According to PBEsol+SOC, a niobium-on-arsenic substitution (NbAs) (3-fold site) in monoclinic As2Se3 (space group #12) (1 in 12) (remark: doubtful) has a total spin moment per cell of 0.496 μ_B, a maximum local spin moment of 0.368 μ_B and a magnitude of the largest atomic orbital magnetic moment of 0.023 μ_B.
At the r2SCAN+D4 level, monoclinic La2Si2O7 (space group #12) (remark: doubtful) shows a reciprocal of the direction-averaged inverse hole effective mass of 2.308 m_e.